orthorhombic CaF2 was studied in DFT (r2SCAN), where its bulk elastic modulus equals 85 GPa. Measurements on CaF2 (Pnma) find a bulk modulus of 74 GPa (α-PbCl2 type, high-pressure phase, zero-pressure value from equation of state, bulk material).